Formula  System  Method  Remark  Result
gaseous SiEtF2  name: ethyldifluorosilicon  G0W0@ωB97X-D3(BJ)//ωB97X-D3(BJ)  not checked against measurements  ionization energy of occupied level 13, counted from the highest, degenerate levels grouped 19.0 eV; ionization energy of occupied level 14, counted from the highest, degenerate levels grouped 21.2 eV; ionization energy of occupied level 15, counted from the highest, degenerate levels grouped 24.8 eV; ionization energy of occupied level 16, counted from the highest, degenerate levels grouped 37.0 eV; ionization energy of occupied level 17, counted from the highest, degenerate levels grouped 37.5 eV
gaseous ZrCl2(NEtMe)  name: dichloro(ethylmethylamido)zirconium  G0W0@ωB97X-D3(BJ)//ωB97X-D3(BJ)  not checked against measurements  ionization energy of occupied level 13, counted from the highest, degenerate levels grouped 16.2 eV; ionization energy of occupied level 14, counted from the highest, degenerate levels grouped 16.4 eV; ionization energy of occupied level 15, counted from the highest, degenerate levels grouped 19.9 eV; ionization energy of occupied level 16, counted from the highest, degenerate levels grouped 21.9 eV; ionization energy of occupied level 17, counted from the highest, degenerate levels grouped 24.0 eV; ionization energy of occupied level 18, counted from the highest, degenerate levels grouped 24.5 eV
gaseous Co(CO)(NO)(NMe3)  name: carbonyl(nitrosyl)(trimethylamine)cobalt  G0W0@ωB97X-D3(BJ)//ωB97X-D3(BJ)  not checked against measurements; spin-contaminated  ionization energy of occupied level 13, counted from the highest, degenerate levels grouped 13.6 eV; ionization energy of occupied level 14, counted from the highest, degenerate levels grouped 13.8 eV; ionization energy of occupied level 15, counted from the highest, degenerate levels grouped 14.0 eV; ionization energy of occupied level 16, counted from the highest, degenerate levels grouped 14.3 eV; ionization energy of occupied level 17, counted from the highest, degenerate levels grouped 14.6 eV; ionization energy of occupied level 18, counted from the highest, degenerate levels grouped 14.8 eV
gaseous SiH2(OSiH3)  name: dihydrido(siloxo)silicon  G0W0@ωB97X-D3(BJ)//ωB97X-D3(BJ)  not checked against measurements  ionization energy of occupied level 13, counted from the highest, degenerate levels grouped 31.1 eV